At the r2SCAN meta-GGA level, the (010) surface of SiGe (space group P21/m) (3.9 Å film, hydrogen-capped) shows an electron affinity of 2.74 eV.
At the HISS level, CuGaIrPd (space group F-43m, no. 216) shows a density of states within about 0.4 eV of the Fermi level of 0.237 states/eV per atom.
At the r2SCAN meta-GGA level, the neutral point defect Va<sub>Mo</sub> in Mo<sub>4</sub>Si<sub>3</sub>Ta (space group C2/c, no. 15) (32-atom supercell, elemental reference states) shows a defect formation energy of 2.33 eV.
According to HSE06 hybrid DFT, the (10-10) surface of CoPt<sub>2</sub> (space group P-62m, no. 189) (18.9 Å slab) (remark: doubtful) has a work function of 5.01 eV.
According to r²SCAN+SOC, a neutral Cu vacancy in Pt4AuCu (space group P4/mmm) (24-atom cell) has a density of states within about 0.4 eV of the Fermi level of 0.985 states/eV per atom.
According to DFT-LDA, the (11-20) surface of PPtY (space group P-6m2, no. 187) (10.2 Å slab) (remark: doubtful: it includes the strain energy of another functional's geometry) has a surface energy of 1.75 J/m².
At the HISS level, the point defect Li<sub>Mg</sub> (next to 2 Ir, 5 La, 4 Mg and 1 Rh) in IrLa<sub>2</sub>Mg<sub>4</sub>Rh (space group Amm2, no. 38) (substitution level 1/12) shows a density of states within about 0.4 eV of the Fermi level of 0.506 states/eV per atom.
According to HSE06 hybrid DFT, the neutral point defect Zn<sub>Te</sub> in CdSeTeZn (space group R3m, no. 160) (28-site supercell) has a mean outward shift of the defect site's first shell of neighbours of -0.217 Å and a largest shift of a host atom of 0.550 Å.